InGaZnO4 (R3m) with Ti on 4% of the In sites (4.9×10²⁰ cm⁻³), crystal with Ga and Zn in separate layers, periodic array of neutral dopants, at the undoped r2SCAN lattice, no spin-orbit coupling; r2SCAN (remark: not checked against measurements); mean position of the second-lowest Ti d resonance in the conduction band with respect to the valence band top 4.96 eV; E − EV at the bottom of the second-lowest Ti d conduction-band level 4.63 eV; upper edge of the second-lowest titanium d level in the conduction band above the valence-band maximum 5.22 eV; occupation of the second-lowest Ti d level in the conduction band 0.0 %; second-lowest Ti d conduction-band level weight on Ti 37 %